Simulation summary

wurtzite AlN (space group P63mc), Be on Al's site next to Mg on Al's site, charge 0, spin 1, about C1 symmetry, nucleus: Al with 4 N at 1.87 to 1.90 Å, 1.89 Å from the atom with the most spin / DD-PBE0 on HSE06 geometries / quadrupole coupling eQVzz/h of ²⁷Al 5.15 MHz / net spin on the atom (in its Voronoi cell) -0.002 electrons
Ru(CH3)Cp(CO)2 adsorbed on Ru(0001) precovered with 7.5 CO per nm², surface cell area 1.59 nm² / RPBE//rev-vdW-DF2 (remark: the same calculation in rev-vdW-DF2 missed its lab check on clean surfaces) / adsorption energy (negative if bound) 1.40 eV
AuAl2 (space group Fm-3m), Ta migration by the vacancy mechanism, on Al's site, paired with a vacancy of Al / optB86b-vdW on r2SCAN geometries (remark: not checked against measurements; activation energies built on it missed their lab check) / migration barrier (in all three dimensions) 1.43 eV / top of the highest hop in which the guest moves (above the lowest guest-vacancy pair) 1.43 eV
clean (100) facet of ZrN, ordered monolayer of the carboxylic acid C9H18O2 (R-COOH → RCOO* + ½ H2, R = octyl), molecules packed at 3.18 per nm², 1 to a cell / optB88-vdW on rev-vdW-DF2 geometries (remark: not checked against measurements) / reaction energy per molecule (from the uncoated surface and the gas, negative if favourable) -3.90 eV
ZrO2 in the antipolar orthorhombic phase, space group Pbca (No. 61), lattice-matched to the polar phase's (011) plane under -3% biaxial strain, in its own preferred orientation by energy / DFT-LDA (remark: not checked against measurements) / shortest edge of the pseudocubic cell 5.007 Å / middle edge of the pseudocubic cell 5.020 Å / longest edge of the pseudocubic cell 5.057 Å
diffusion of the interstitial O in bulk RhAl / r2SCAN meta-GGA (remark: this method missed its lab check) / migration barrier 0.45 eV
Ta,N-codoped polar orthorhombic Hf0.5Zr0.5O2 (Pca2₁) with Ta on 12.5% of cation sites and N on 6.25% of anion sites, σ = 0, Hf14Zr14Ta4O60N4 SQS (one configuration), homogeneous P reversal through Pbcm, O anions traversing the metal planes / r2SCAN+rVV10 / volume per cation site (at the transition state) 32.66 Å³ / calculated band gap (at the transition state) 3.50 eV
alpha-quartz SiO2 (space group P3221), Sn on Si's site next to interstitial Na, charge +1, atom: Na with 6 O at 2.19 to 2.47 Å and 1 Si at 2.79 Å, part of the defect / HSE06 ΔSCF on r2SCAN geometries (remark: such values missed their lab check, which had only other elements) / core-level Na 1s binding-energy shift (relative to interstitial Na at charge +1) -0.12 eV
one Zr atom on a substrate-free GaSe single layer with an isolated Se vacancy in the uppermost Se plane, relaxed adsorption configuration, approached from below / r2SCAN+rVV10 / Bader charge of Zr 1.21 e / Hirshfeld moment of Zr 1.74 μB / net spin moment 2 μB / shortest Zr-Se distance 2.63 Å
amorphous In-Ga oxide (In:Ga = 1:2), In atom (bonded to 5 O; to 6 O without the defect; 2.28 Å from the defect) at an O vacancy (charge +2; the missing O was bonded to 3 In and 1 Ga; nearest metals In at 2.3 Å, In at 2.3 Å, Ga at 2.5 Å, In at 2.9 Å and Ga at 3.6 Å) / r2SCAN meta-GGA (remark: such values missed their lab check, which had only other elements; a learned potential made the glass; includes a lasting rearrangement of the glass) / quadrupole coupling C_Q of ¹¹⁵In 179 MHz / field-gradient asymmetry η 0.52
non-crystalline In–Ga–Zn oxide with [In]:[Ga]:[Zn] = 2:3:1, O atom (bonded to 3 Ga at 1.85 to 2.00 Å), defect-free quenched configuration #6 / LAK on r2SCAN geometries (remark: such values missed their lab check; a learned potential made the glass) / quadrupole coupling C_Q of ¹⁷O 5.54 MHz
monolayer WSe2, one impact of a neutral 5 eV H atom, normal incidence, impact parameter 0.51 Å to a topmost Se and 1.48 Å to W at 1.7 Å below the top, T = 0 K, at maximum force on the projectile / r2SCAN+rVV10 on r2SCAN geometries (remark: not checked against measurements; one trajectory, not a mean) / potential energy (relative to the slab at rest and the projectile far away) 3.60 eV
amorphous InGaZnO4, O atom (bonded to 2 In, 1 Ga and 1 Zn; 2.50 Å from the defect) at an O vacancy (charge +2; the missing O was bonded to 1 In, 1 Ga and 2 Zn; nearest metals Zn at 2.2 Å, Zn at 2.4 Å, Ga at 2.5 Å, In at 2.6 Å and Ga at 3.5 Å) / r2SCAN meta-GGA (remark: not checked against measurements; a learned potential made the glass; without the cell's charged background, about 0.2 eV higher per unit of positive charge; with the core hole its sign may differ) / initial-state O 1s binding-energy shift (relative to its element's mean in the defect-free film) 0.59 eV / initial-state O 1s binding-energy shift (relative to the same atom without the defect) 0.39 eV
HfO2 (hafnia), O PKA, 192-atom monoclinic baddeleyite cell at 0 K, a < b < c setting, β = 99°, one event with 24.8 eV transferred to an atom bound to 3 Hf, knocked approximately 3° away from [001] and 69° away from a bonded neighbour, with the O atom 2.6 Å ahead lying 1.0 Å off the initial line of flight / PBEsol on r2SCAN geometries (remark: not checked against measurements; may be off, as a trajectory didn't conserve energy well) / potential energy over the perfect crystal's (at the trajectory's highest frame) 18.42 eV
wurtzite gallium(III) nitride (space group P6_3mc, no. 186), F_i-Be_Ga pair, charge -1, spin 1/2, about Cs symmetry, nucleus: Ga with 4 N at 1.92 to 1.96 Å, 1.92 Å from the atom with the most spin, mean of 2 alike / HSE06 hybrid DFT / quadrupole coupling eQVzz/h of ⁶⁹Ga 20.4 MHz / field-gradient asymmetry η 0.84 / net spin on the atom (in its Voronoi cell) -0.005 electrons / net s spin on the atom (in its PAW sphere) -0.003 electrons / net p spin on the atom (in its PAW sphere) -0.006 electrons / net d spin on the atom (in its PAW sphere) 0.003 electrons
Hf0.5Zr0.5O2 (polar orthorhombic Pca2₁) doped with Ba on 3.12% of the cation sublattice and charge-balanced by vacancies on 1.56% of O sites, (111) film, -2% biaxial strain, Zr16Hf15BaO63 SQS cell, homogeneous polarization switching via Pbcm with O crossing the cation planes / r2SCAN+rVV10 (remark: not checked against measurements) / switching barrier 124.7 meV per formula unit / energy of the reversed state relative to the start, with the dopants left in place -4.9 meV per formula unit / spontaneous polarization (half the charge switched along c) 61.5 μC/cm² / spontaneous polarization (normal to the film) 36.6 μC/cm²
amorphous In-Ga-O with In:Ga = 2:1, Ga atom (bonded to 5 O at 1.91 to 2.01 Å), defect-free quenched configuration #7 / r2SCAN with semicore states (remark: such values missed their lab check; a learned potential made the glass) / quadrupole coupling C_Q of ⁷¹Ga 26.3 MHz
reaction Rh(acac)(cod)* → Rh(CH3C(O)CHC(CH2)O)(cod)* + H* on Rh(211) precovered with 7.9 O per nm², 1.78 nm² cell, acac: acetylacetonate, cod: 1,5-cyclooctadiene / r2SCAN+rVV10//rev-vdW-DF2 (remark: the same calculation in rev-vdW-DF2 missed its lab check on clean surfaces' barriers; the clean surface was searched harder than the layer; the slab's lower magnetic state isn't used; it binds differently on the clean surface) / energy of the transition state less that on the clean surface, both relative to the gas 3.25 eV
Ti (titanium) (space group P6_3/mmc, no. 194), Ru_Ti at the unstable stacking fault along the 1/3[-12-10] slip path on (10-10) / r2SCAN meta-GGA (remark: not checked against measurements; a lower structure may be missing; this method probably overstates the magnetism) / segregation energy (on the site nearest the fault plane, negative if bound) -0.373 eV / segregation energy (on the lowest site near the fault, negative if bound) -0.656 eV
SiHCl3 adsorbed on fluorinated rutile TiO2(110) with 5.2 terminal and 5.2 bridging F per nm², molecularly adsorbed at 0.87 per nm² / r2SCAN+rVV10 (remark: the surface is metastable, as it has a lower form; at best metastable, as a reacted form is lower in r2SCAN+rVV10) / shortest nonbonded distance from adsorbate Cl to surface F 3.08 Å / largest change in Si-Cl bond length on adsorption -0.003 Å / largest change in Si-H bond length on adsorption 0.000 Å
C11b WSi2 with S substituted on Si sites at the (103)[010] symmetric tilt grain boundary, A = 1.00 nm² per solute / r2SCAN meta-GGA (remark: not checked against measurements) / segregation energy from a substitutional site in bulk WSi2 (negative if bound) (most stable site) -0.74 eV
alpha-Al2O3 (space group R-3c), Ca on Al's site next to Zn on Al's site, charge -1, spin 1/2, about C1 symmetry, nucleus: O with 3 Al at 1.85 to 1.97 Å, with the most spin / r2SCAN on HSE06 geometries (remark: in a test radical the isotropic part was over 25% off the all-electron value) / isotropic ¹⁷O hyperfine coupling a -83.5 MHz / axial ¹⁷O hyperfine coupling b (A∥ = a + 2b) -73.7 MHz
GaP (110) surface, no adsorbates, etch step SOCl2(g) → Cl (on 1 Ga) + SOCl (on 1 P) (SOCl2 breaking its S-Cl bond), 1.25 nm² surface cell / HSE06-D3(BJ)//r2SCAN+rVV10 (remark: not checked against measurements) / activation barrier (from the adsorbed state) 0.17 eV / transition-state energy (relative to the separated reactants) -0.68 eV / reverse barrier 1.25 eV / overall barrier (largest rise from any state to a later one) 0.17 eV
cristobalite-like germanium diselenide (space group I-42d, no. 122), Be_Ge center, chemical potentials referenced to the elemental phases / HSE06 hybrid DFT (remark: not checked against measurements) / formation energy with Fermi level in mid gap 0.20 eV / most stable charge with Fermi level in mid gap -2 e / formation energy with Fermi level at valence band top (charge 0) 0.41 eV / formation energy with Fermi level at valence band top (charge -2) 2.64 eV
ferroelectric o-phase (Pca21) Hf0.5Zr0.5O2 (001) layer between two grounded Mo (110) contacts, 8 cation planes thick, ordered alloy, bcc Mo strained to fit the film, abrupt single-domain model, polarization counted from cubic fluorite, polarized from bottom to top, one added H atom between cation planes 2 and 3 from the bottom, one per 79 Å², neutral cell, planes counted from the interface the polarization points away from / r2SCAN+rVV10 (remark: not checked against measurements) / out-of-plane polar cation-anion offset in cation plane 2 0.21 Å / out-of-plane polar cation-anion offset in cation plane 3 0.30 Å / out-of-plane polar cation-anion offset in cation plane 4 0.30 Å / out-of-plane polar cation-anion offset in cation plane 5 0.30 Å / out-of-plane polar cation-anion offset in cation plane 6 0.30 Å / out-of-plane polar cation-anion offset in cation plane 7 0.30 Å
otherwise H-passivated (110) surface of Si, band of the bend of H bonded to two Si (one mode per cell) at the reacting site after the step SiH3* → SiH* + H2(g) (at two bonded surface atoms (Si-SiH3 and Si-H)), cell area 1.3 nm² / rev-vdW-DF2 (remark: not checked against measurements; the product may have lower forms) / infrared intensity (per cell, field normal to the surface) 1.5 km/mol
bare Mo(110), one impact of a neutral 50 eV Ar atom, incident at 75° from the normal, on a line that passes 1.83 Å from Mo at the top and 1.43 Å from Mo at the top, slab at 0 K, at the moment of the greatest force on the projectile / r2SCAN+rVV10 on r2SCAN geometries (remark: not checked against measurements; one trajectory, not a mean) / potential energy (relative to the slab at rest and the projectile far away) 3.47 eV
CHCNH adsorbed on Al/Cu-terminated η2-CuAl(001) (axes b < c < a) / r2SCAN+rVV10//rev-vdW-DF2 (remark: the same calculation in rev-vdW-DF2 missed its lab check) / formation energy (against CH4(g), NH3(g) and H2(g)) 3.15 eV
aqueous cleavage of the Si-N bond of Si(SiH3)3-NHSiH3 (a cluster model of silicon-rich nitride) by F⁻, associative attack at 1 molar etchant, with 3 more water molecules included explicitly / LC-ωPBE-D3(BJ)/SMD//B3LYP-D4 (remark: this method missed its lab check; the change with temperature is unreliable; the vibrations don't confirm a saddle; ωB97M-V's Si-N barriers are far below those from measured etch rates) / log10 of the Eyring rate per bond in s⁻¹ (80 °C, 1 mol/L of etchant) -1.1
the reaction Hf(MeCp)2N* → Hf(MeCp)2* + N* on Hf/N-terminated HfN(100) / r2SCAN+rVV10//rev-vdW-DF2 (remark: this method puts whole depositions too far uphill; an adsorbate's ring lies on the surface, and has nearly left its metal) / reaction energy (each species adsorbed separately) 2.44 eV
V on W's site in amorphous Ta40W35Si25, mean over sites / r2SCAN meta-GGA (remark: not checked against measurements; a learned potential made the glass; only 2 sites gave a value) / substitution energy (against bulk V and bulk W) -0.55 eV
beta-gallium(III) oxide (space group C2/m, no. 12), Cd_Ga center, charge +1, spin 1, on the Ga site with 6 O at a mean 2.00 Å, about Cs symmetry, nucleus: O with 2 Ga at 1.88 to 2.01 Å and 1 Cd at 2.17 Å, with the most spin, mean of 2 alike / PBEsol on HSE06 geometries / isotropic ¹⁷O hyperfine coupling a -7.51 MHz / axial ¹⁷O hyperfine coupling b (A∥ = a + 2b) -25.3 MHz / quadrupole coupling eQVzz/h of ¹⁷O -5.30 MHz / net spin on the atom (in its Voronoi cell) 0.328 electrons